Simulation summary

With DFT (PBEsol), we obtain for cubic LiPtAl2 [Fm-3m] a heat of formation of -0.83 eV atom⁻¹.

Calculations on VFeCo4Ga2 [P4/mmm] with DFT (r2SCAN) yield a heat of formation of -0.28 eV atom⁻¹.

With DFT (r2SCAN), we obtain for orthorhombic Ti6AuGa5 [Immm] a heat of formation of -0.52 eV atom⁻¹.

With r2SCAN+rVV10, we obtain for cubic RbKS [F-43m] a heat of formation of -1.24 eV atom⁻¹.

Calculations on spinel HgCr2O4 with r2SCAN+U yield a heat of formation of -1.82 eV atom⁻¹.

With r2SCAN+U, we obtain for Mg3FeO4 [I4/mcm] a heat of formation of -2.63 eV atom⁻¹.

With r2SCAN+rVV10, we obtain for monoclinic InSbS3 [P2_1/m] a heat of formation of -0.52 eV atom⁻¹.

Calculations on YAs3Te6 [P21/m] with r2SCAN+rVV10 yield a heat of formation of -0.39 eV atom⁻¹.

With r2SCAN+rVV10, we obtain for monoclinic NaReO4 [P2_1/c] a heat of formation of -1.98 eV atom⁻¹. Measurements on NaReO4 (I41/a) find a formation enthalpy of -249.4 kcal/mol, or -1.803 eV/atom (298 K).

Calculations on Sr2NBr [R-3m] with DFT (r2SCAN) yield a heat of formation of -1.52 eV atom⁻¹.

With DFT (r2SCAN), we obtain for rhombohedral Cs2Ba2O3 [R-3m] a heat of formation of -2.05 eV atom⁻¹.

Calculations on orthorhombic Sc3P2 [Pnma] with DFT (PBEsol) yield a heat of formation of -1.33 eV atom⁻¹.

With DFT (r2SCAN), we obtain for tetragonal Cs2KMg2F7 [I4/mmm] a heat of formation of -3.43 eV atom⁻¹.

With r2SCAN+rVV10, we obtain for Pb3Ga4O12 [P-1] a heat of formation of -1.52 eV atom⁻¹.

Calculations on cubic Tc2MnSi [Fm-3m] with DFT (r2SCAN) yield a heat of formation of -0.42 eV atom⁻¹.

With r2SCAN+rVV10, we obtain for orthorhombic CsAg2Cl3 [Immm] a heat of formation of -1.23 eV atom⁻¹.

Calculations on rhombohedral SrZrP2 [R-3m] with DFT (r2SCAN) yield a heat of formation of -1.43 eV atom⁻¹.

With r2SCAN+rVV10, we obtain for SnSbSe [C2/m] a heat of formation of -0.18 eV atom⁻¹.

Calculations on ZrS [P4/nmm] with DFT (r2SCAN) yield a heat of formation of -1.66 eV atom⁻¹.

With DFT (r2SCAN), we obtain for cubic NaWO3 [Pm-3m] a heat of formation of -2.30 eV atom⁻¹.

Calculations on trigonal LiGdBr [P-3m1] with r2SCAN+rVV10 yield a heat of formation of -0.88 eV atom⁻¹.

Calculations on orthorhombic Tb11Ni4Zn9 [Cmmm] with DFT (r2SCAN) yield a heat of formation of -0.41 eV atom⁻¹.

Calculations on TaFeSi2 [Immm] with DFT (r2SCAN) yield a heat of formation of -0.43 eV atom⁻¹.

Calculations on AlB2-type YB2 [P6/mmm] with DFT (PBEsol) yield a heat of formation of -0.63 eV atom⁻¹.

Calculations on Li2SnF6 [P-31m] with r2SCAN+rVV10 yield a heat of formation of -3.03 eV atom⁻¹.

With r2SCAN+U, we obtain for hexagonal KGe2V3O9 [P6_3/mmc] a heat of formation of -2.28 eV atom⁻¹.

Calculations on monoclinic BaCaFe4O7 [Cc] with r2SCAN+U yield a heat of formation of -2.10 eV atom⁻¹.

With DFT (r2SCAN), we obtain for tetragonal Ba4Hf3O10 [I4/mmm] a heat of formation of -3.56 eV atom⁻¹.

With DFT (r2SCAN), we obtain for Ra3CrS5 [P63/mcm] a heat of formation of -1.76 eV atom⁻¹.

With r2SCAN+rVV10, we obtain for RuVTe3 [P21/m] a heat of formation of -0.24 eV atom⁻¹.

Calculations on Be2Si2AsP3 [C2] with DFT (r2SCAN) yield a heat of formation of -0.41 eV atom⁻¹.

Calculations on rhombohedral Nd2Fe15Al2 [R-3m] with DFT (r2SCAN) yield a heat of formation of 0.01 eV atom⁻¹.